Simulation summary

## ScAlIn2O6 [R3]
PBE results
remark: doubtful: it includes the strain energy of another functional's geometry
energy of mixing ΔE_mix (reference states: ScIn3O6 and ScAl3O6, both in space group R3): 31.08 meV/atom